DFT results

gaseous Ir(O2CH)3, name: tris(formato)iridium / ωB97M-V without VV10//ωB97X-D3(BJ) (remark: not checked against measurements) / isotropic static electronic polarizability: 12.8 Å³
gaseous WCl3, name: tungsten trichloride / ωB97M-V without VV10//ωB97X-D3(BJ) (remark: not checked against measurements) / isotropic static electronic polarizability: 12.3 Å³
gaseous InMe(OMe)2, name: dimethoxo(methyl)indium / ωB97M-V without VV10//ωB97X-D3(BJ) (remark: not checked against measurements) / isotropic static electronic polarizability: 12.3 Å³
gaseous WO2(OEt)2, name: diethoxodioxotungsten / ωB97M-V without VV10//ωB97X-D3(BJ) (remark: not checked against measurements) / isotropic static electronic polarizability: 15.4 Å³
gaseous GeF4(NMe3), name: tetrafluoro(trimethylamine)germanium / ωB97M-V without VV10//ωB97X-D3(BJ) (remark: not checked against measurements) / isotropic static electronic polarizability: 11.1 Å³
gaseous AlMe2(O2CH), name: (formato)dimethylaluminium / ωB97M-V without VV10//ωB97X-D3(BJ) (remark: not checked against measurements) / isotropic static electronic polarizability: 9.82 Å³
gaseous ZnH(SiMe3), name: hydrido(trimethylsilyl)zinc / ωB97M-V without VV10//ωB97X-D3(BJ) (remark: not checked against measurements) / isotropic static electronic polarizability: 14.4 Å³
gaseous Hf(OH)3, name: trihydroxohafnium / ωB97M-V without VV10//ωB97X-D3(BJ) (remark: not checked against measurements) / isotropic static electronic polarizability: 9.58 Å³
gaseous InHI, name: hydridoiodoindium / ωB97M-V without VV10//ωB97X-D3(BJ) (remark: not checked against measurements) / isotropic static electronic polarizability: 12.3 Å³
gaseous Ni(MeCp)(OH), name: hydroxo(methylcyclopentadienyl)nickel / ωB97M-V without VV10//ωB97X-D3(BJ) (remark: not checked against measurements) / isotropic static electronic polarizability: 14.0 Å³
gaseous Ca(O2CH)2, name: bis(formato)calcium / ωB97M-V without VV10//ωB97X-D3(BJ) (remark: not checked against measurements) / isotropic static electronic polarizability: 8.33 Å³
gaseous FeBr2(CO)2, name: dibromodicarbonyliron / ωB97M-V without VV10//ωB97X-D3(BJ) (remark: not checked against measurements) / isotropic static electronic polarizability: 15.3 Å³
gaseous NbOBr2, name: dibromooxoniobium / ωB97M-V without VV10//ωB97X-D3(BJ) (remark: not checked against measurements) / isotropic static electronic polarizability: 12.8 Å³
gaseous SiF4(py), name: tetrafluoro(pyridine)silicon / ωB97M-V without VV10//ωB97X-D3(BJ) (remark: not checked against measurements) / isotropic static electronic polarizability: 12.8 Å³
gaseous Ru(CO)4(CNMe), name: tetracarbonyl(methyl isocyanide)ruthenium / ωB97M-V without VV10//ωB97X-D3(BJ) (remark: not checked against measurements) / isotropic static electronic polarizability: 20.0 Å³
gaseous HfCl4(C2H4), name: tetrachloro(ethylene)hafnium / ωB97M-V without VV10//ωB97X-D3(BJ) (remark: not checked against measurements) / isotropic static electronic polarizability: 17.8 Å³